According to hybrid DFT (HSE06), the (010) surface plane of monoclinic Al2GaYN4 (C2/m) (6.1-Å-thick slab) has a calculated band gap of 2.1 eV.
At the PBE+D3(BJ) level, the (11-20) surface plane of hexagonal Sr2Ag2AsPb (P-6m2) (4.7-Å-thick slab) shows a density of electronic states g(E) within roughly 0.2 eV on either side of the Fermi level of 0.960 states/eV per atom.
At the DFT-PBEsol level, the (100) surface plane of tetragonal ZnSO4 (zinc(II) sulfate) (I-4) (10.0-Å-thick slab) shows a VBM depth below vacuum of 8.3 eV.
At the SevenNet-l3i5 (machine-learned potential) level, monoclinic SnGeSe4 (P2/m) (remark: doubtful: it includes the strain energy of another functional's geometry) shows a ΔE_f of -0.2 eV per atom.
At the MS2 level, the (11-20) surface plane of rhombohedral GaAuSTe (R3m) (8.5-Å-thick slab) shows a VBM depth below vacuum of 5.4 eV.
At the PET-MAD-S 1.6 (machine-learned potential) level, the (11-20) surface plane of α-germanium(II) telluride (8.4-Å-thick slab) shows an E_surf of 0.3 J/m².
At the SCAN level, the (110) surface of zinc-blende CdS (F-43m) (10.5 Å film) (remark: doubtful: it includes the strain energy of another functional's geometry) shows an E_surf of 0.5 J/m².
At the DFT-PBE level, tetragonal TiZrHf2O8 (I-42m) shows a mean atomic volume of 11 Å³/atom.
At the DFT (LDA) level, trigonal Cd2MgK3F9 (P-3m1) (remark: doubtful: it includes the strain energy of another functional's geometry) shows an E_mix (ref. KMgF3 and KCdF3, both Pm-3m) of -0.478 meV atom⁻¹.
At the DFT-PBEsol level, the (10-10) surface plane of beta-Pd2As (5.8-Å-thick slab) shows a density of electronic states g(E) within roughly 0.2 eV on either side of the Fermi level of 0.462 states/eV per atom.
According to WC, the (110) surface plane of B2 ZnAu (9.0-Å-thick slab) has a density of electronic states g(E) within roughly 0.2 eV on either side of the Fermi level of 0.235 states/eV per atom.
According to AM05, a neutral silicon vacancy in rhombohedral GeSiCSn (R3m) (28 atoms per supercell, pure elements as reference) (remark: doubtful: it includes the strain energy of another functional's geometry) has a formation energy E_f of 2.7 eV.
According to GLLB-SC, a sheet of HfNCl (Pmmn) (1 layer) has a hole eff. mass (directional harmonic avg.) of 0.405 m0.
According to DFT-PBE, cubic Fe3Ta (Fm-3m) has a mean atomic volume of 13 Å³/atom.
At the DFT-PBEsol level, the (10-10) surface plane of trigonal Pb3SeTe2 (P-3m1) (3.9-Å-thick slab) (remark: doubtful: the gap is so narrow that the bands may be crossed or inverted) shows a calculated band gap of 0.0 eV.
At the PBE+rVV10L level, a neutral hafnium vacancy in cubic Co2Hf (Fd-3m) (24-atom simulation cell) shows a density of electronic states g(E) within roughly 0.4 eV on either side of the Fermi level of 1.260 states/eV per atom, a spin polarization ratio near the Fermi energy of -26.95 %, a net magnetic moment of the simulation cell (spin only) of 9.614 μ_B and a highest spin magnetic moment among all atomic sites of 0.939 μ_B.
According to DFT (LDA), a neutral silicon vacancy in orthorhombic SnSiO4 (Cmmm) (24-atom supercell at +1.5% (001) epitaxial strain ({001} in tetragonal indexing), pure-element chemical potentials) (remark: doubtful: it includes the strain energy of another functional's geometry) has a formation energy E_f of 13.8 eV.
At the DFT-PBE level, a two-dimensional structure of Cd2CaSrBr8 shows an E_vac − E_CBM of 4.2 eV.
According to DFT-PBEsol, the (100) surface plane of α-cristobalite silicon(IV) oxide (10.1-Å-thick slab) has an E_surf of 2.0 J/m². In the lab, SiO2 (amorphous) shows a mean surface energy of 0.26 J/m² (296 K, total surface energy (enthalpy), heat of solution).
According to PET-OMat-S (machine-learned potential), monoclinic Sn3Ca4Sr4Ge (Pm) has a ΔE_f of -0.7 eV per atom.
According to DFT (r2SCAN), the (001) surface of diamond cubic Si (Fd-3m) (16.3 Å film, hydrogen-capped) has a VBM depth below vacuum of 5.0 eV.
At the DFT (LDA) level, tellurium-site arsenic (site 5 of 5) in trigonal Bi2Sb4Te9 (P-3m1) (x_As = 3.7%) shows a calculated gap between the highest occupied and lowest unoccupied levels of 0.000 eV.
At the optB86b-vdW level, 1T-HfS2 (P-3m1) shows a mean atomic volume of 22 Å³/atom.
At the DFT-PBE level, gamma′-AlCo3 (remark: doubtful: it includes the strain energy of another functional's geometry) shows a ΔE_f of -0.2 eV per atom.